DFT results

1. Re2Si (I4/mmm): GGA-PBE V/N 13.7 A^3/atom
2. O6Pb2SnZr (P4/mmm), P = 16 GPa: TPSS electron effective mass 0.26 m_0
3. CuNi (P-6m2): GGA-PBE (remark: doubtful) density of states within about 0.2 eV of the Fermi energy 0.824 states/eV per atom
4. CHfOSr (R3m), -0.8% biaxial strain parallel to (0001): r2SCAN+rVV10 computed minimum vertical band gap 1.124 eV